First-principles data

When a (103)-oriented HfO4Zr surface (I41md, #109) (2 O termination above 2 Hf (out of Hf3Zr), 2 O, 2 O and 2 O, from the bulk band edges) is calculated with DFT-HSE06, the ionization energy is 9.07 eV.